tetragonal FeSr2O3Cl [No. 129], ε_[110] = +3%, uniaxial by PBEsol → ⟨ε⊥⟩ -0.805 %
orthorhombic Hf3SiO8 [No. 65], Pmmn ordered phase by PBEsol → heat of formation -3.33 eV/atom